DFT results

1. Ca$_2$In$_2$LaNi$_4$ (space group C2/m): DFT (r2SCAN) magnitude of e²qQ/h at the La site 28.1 MHz, highest NQR transition frequency for La 5.91 MHz, In-site V$_{zz}$ 19.0 ×10²¹ V/m², asymmetry parameter of the electric field gradient at In 0.17, magnitude of e²qQ/h at the In site 355 MHz, highest NQR transition frequency for In 59.1 MHz
2. TiVAs (space group Pnma): DFT (r2SCAN) magnitude of e²qQ/h at the V site 4.15 MHz, highest NQR transition frequency for V 0.878 MHz, As-site V$_{zz}$ 3.66 ×10²¹ V/m², asymmetry parameter of the electric field gradient at As 0.16, magnitude of e²qQ/h at the As site 27.5 MHz, highest NQR transition frequency for As 13.8 MHz
3. C15H9BrClN2O3Re (space group P-1): r²SCAN+rVV10 magnitude of e²qQ/h at the Br site 222 MHz, highest NQR transition frequency for Br 111 MHz, Cl-site V$_{zz}$ 34.5 ×10²¹ V/m², asymmetry parameter of the electric field gradient at Cl 0.14, magnitude of e²qQ/h at the Cl site 68.2 MHz, highest NQR transition frequency for Cl 34.2 MHz
4. La$_2$Mg$_2$Ru (space group C2/c): DFT (r2SCAN) magnitude of e²qQ/h at the Mg site 5.56 MHz, highest NQR transition frequency for Mg 1.52 MHz, Ru-site V$_{zz}$ 15.6 ×10²¹ V/m², asymmetry parameter of the electric field gradient at Ru 0.88, magnitude of e²qQ/h at the Ru site 174 MHz, highest NQR transition frequency for Ru 46.9 MHz
5. CuMgGe2O6 (space group C2/c): r²SCAN+U magnitude of e²qQ/h at the Mg site 13.3 MHz, highest NQR transition frequency for Mg 3.99 MHz, Ge-site V$_{zz}$ -10.0 ×10²¹ V/m², asymmetry parameter of the electric field gradient at Ge 0.53, magnitude of e²qQ/h at the Ge site 47.5 MHz, highest NQR transition frequency for Ge 7.73 MHz
6. Al$_2$La$_8$Ni (space group C2/m): DFT (r2SCAN) magnitude of e²qQ/h at the Al site 4.45 MHz, highest NQR transition frequency for Al 1.23 MHz
7. F$_6$MgNa$_2$Ni (space group P2$_1$/c): r²SCAN+U magnitude of e²qQ/h at the Mg site 0.611 MHz, highest NQR transition frequency for Mg 0.165 MHz, Ni-site V$_{zz}$ 0.09 ×10²¹ V/m², asymmetry parameter of the electric field gradient at Ni 0.70, magnitude of e²qQ/h at the Ni site 0.351 MHz, highest NQR transition frequency for Ni 0.189 MHz
8. Ga$_2$InLaPd$_2$ (space group P$\bar{3}$m1): DFT (r2SCAN) magnitude of e²qQ/h at the Pd site 9.77 MHz, highest NQR transition frequency for Pd 2.93 MHz, In-site V$_{zz}$ 4.68 ×10²¹ V/m², asymmetry parameter of the electric field gradient at In 0.00, magnitude of e²qQ/h at the In site 87.3 MHz, highest NQR transition frequency for In 14.5 MHz
9. C$_{14}$H$_{16}$N$_2$O$_6$Zn (space group P2$_1$/c): r²SCAN+rVV10 magnitude of e²qQ/h at the Zn site 9.80 MHz, highest NQR transition frequency for Zn 2.93 MHz
10. LaPt$_9$Sr$_2$ (space group R$\bar{3}$m): DFT (r2SCAN) magnitude of e²qQ/h at the La site 79.9 MHz, highest NQR transition frequency for La 17.1 MHz
11. CuRbS$_3$Zr (space group Cmcm): DFT (r2SCAN) magnitude of e²qQ/h at the Cu site 4.14 MHz, highest NQR transition frequency for Cu 2.13 MHz, Zr-site V$_{zz}$ 2.37 ×10²¹ V/m², asymmetry parameter of the electric field gradient at Zr 0.14, magnitude of e²qQ/h at the Zr site 10.1 MHz, highest NQR transition frequency for Zr 3.02 MHz
12. LaRuPdSi2 (space group I-4m2): DFT (r2SCAN) magnitude of e²qQ/h at the Ru site 58.0 MHz, highest NQR transition frequency for Ru 17.4 MHz, Si-site V$_{zz}$ -2.29 ×10²¹ V/m², asymmetry parameter of the electric field gradient at Si 0.77
13. CaMg6Al (space group Amm2): DFT (r2SCAN) magnitude of e²qQ/h at the Al site 7.56 MHz, highest NQR transition frequency for Al 2.19 MHz
14. GaIn$_2$Pt$_9$ (space group P4/mmm): DFT (r2SCAN) magnitude of e²qQ/h at the Ga site 3.27 MHz, highest NQR transition frequency for Ga 1.63 MHz
15. Ni$_2$PuRb$_2$S$_4$ (space group C2/m): DFT (r2SCAN) magnitude of e²qQ/h at the Ni site 19.6 MHz, highest NQR transition frequency for Ni 9.84 MHz
16. C$_{14}$H$_{10}$MnN$_6$Ni (space group C2/m): r²SCAN+rVV10 magnitude of e²qQ/h at the Ni site 14.6 MHz, highest NQR transition frequency for Ni 7.29 MHz